orthorhombic NiPtFe2 [Cmmm] | GGA-PBE | net magnetic moment: 1.61 μB/atom
trigonal WVS3Se [P3m1], at the lattice parameters of NbWS3Se | rev-vdW-DF2 | net magnetic moment: 0.12 μB/atom
tetragonal Ni2ZnO4 [I41/a] | PBE+U | net magnetic moment: 0.29 μB/atom
HgMnS2 [Cm] | AM05 | net magnetic moment: 0.00 μB/atom
trigonal Al7Cu3Co4 [P3m1], uniaxially strained by +0.8% along [11-20] | GGA-PBE | net magnetic moment: 0.22 μB/atom
hexagonal AgRu [P-6m2] | GGA-PBE | net magnetic moment: 0.50 μB/atom
hexagonal Co3Mo [P-6m2] | GGA-PBE | net magnetic moment: 1.04 μB/atom
tetragonal SnRuSr2O6 [P4/mmm] | AM05 | net magnetic moment: 0.00 μB/atom
CuCl2, sheet | r²SCAN | net magnetic moment: 0.00 μB/atom
TiPS4, free-standing 2D crystal | LDA | net magnetic moment: 0.06 μB/atom
tetragonal AlPrO2S [P4/mmm] | GGA-PBE | net magnetic moment: 0.40 μB/atom
rhombohedral FeBi2ScO6 [R3], +2% equibiaxial strain in (0001), other strain components zero | GGA-PBE | net magnetic moment: 0.50 μB/atom